Computed values

* HfZrTiSe6 (Cm): MACE-MPA-0 (machine-learned potential) (remark: doubtful: it includes the strain energy of another functional's geometry) formation energy -1.3 eV per atom
* pyrochlore calcium pyrotantalate: HISS computed widest gap near the Fermi level 4.656 eV, computed gap between filled and empty levels 4.656 eV
* SnP2O6F2 (P-3), Si-on-P substitution (Si_P), 1 out of 6: r²SCAN+D3(BJ) net spin moment of the cell 1 μB, largest spin moment on one atom 0.266 μB
* Mn (manganese metal) (P63/mmc), (0001) surface plane, film thickness 5.9 Å: r²SCAN surface energy 3.1 J/m²
* D88 pentatitanium trisilicide, Au-on-Ti substitution (Au_Ti) (15-fold site), 1 out of 20: MACE-MPA-0 (machine-learned potential) substitution energy 1.1 eV
* Pd3NiSb8 (R-3), neutral Sb self-interstitial (Sb_i), 24 atoms per supercell, pure elements as reference: r²SCAN+SOC (remark: doubtful: it includes the strain energy of another functional's geometry) formation energy 2.6 eV
* Hf4FeZn3 (P4/mmm), neutral Fe-on-Hf antisite (8-fold site), 32-atom cell: r²SCAN density of states within about 0.4 eV of the Fermi level 0.561 states/eV per atom, spin polarisation near the Fermi level 7.17 %, net spin moment of the cell 2.092 μB, largest spin moment on one atom 1.510 μB
* CsMg3CdAs3 (Pmm2), neutral As-on-Mg antisite (site 1 of 3), 32-atom cell, from the pure elements: MACE-MPA-0 (machine-learned potential) formation energy 1.8 eV
* Cs2RbTiF6 (I4/m), S-on-F substitution (S_F) (6-fold site), 1 out of 18: PBEsol+DMFT largest lasting moment of a d shell in the paramagnet 0.973 μB, largest instantaneous moment of a d shell 1.221 μB
* Cs2AgPbCl6 (Fm-3m): SevenNet-0 (machine-learned potential) bulk modulus 21 GPa
* L21 MnCo2Si, Ga-on-Si substitution (Ga_Si), 1 out of 8: LDA density of states within about 0.4 eV of the Fermi level 0.496 states/eV per atom, spin polarisation near the Fermi level 35.62 %, largest spin moment on one atom 2.818 μB
* C14 Laves phase ScTc2 (P63/mmc), neutral Sc vacancy (V_Sc), periodic cell with 36 atoms: r²SCAN mean outward shift of the defect site's first shell of neighbours -0.013 Å, largest shift of a host atom 0.163 Å
* YB (R-3m): HSE06 density of states within about 0.4 eV of the Fermi level 0.601 states/eV per atom
* SrLa3Ti4O12 (Pmm2), neutral Sr antisite on the La site (Sr_La) (site 3 of 3), 40 atoms per supercell, pure elements as reference: SevenNet-l3i5 (machine-learned potential) formation energy 0.2 eV
* Pd4Al7Co (Immm), close pair: PBEsol (remark: doubtful) interaction energy of the pair (negative for attraction) 0.101 eV
* SrCa5Ga4P8 (C2): TPSSh (remark: doubtful: it includes the strain energy of another functional's geometry) energy of mixing from Sr3Ga2P4 and Ca3Ga2P4 in the C2/c structure 15.68 meV/atom